Compound, Space group, Method, Real dielectric function ε_1(633 nm), Imaginary part of the dielectric function at 633 nm
SnZr3, Pmmn, r2SCAN, 2.5, 23
La3Ag3Ga2, Cmcm, r2SCAN, -5.0, 16
GaLa2, Pnma, r2SCAN, -3.8, 27
PtRhRuZr, Pmmm, r2SCAN, -2.2, 20
Nb2Fe3Ir, P63/mmc, r2SCAN, -2.9, 29
Cu3Ga, P63/mmc, r2SCAN, -12, 5.0
InScZn2, Ama2, r2SCAN, -2.8, 21
Ge2PdRh, Pmn2_1, r2SCAN, 11, 21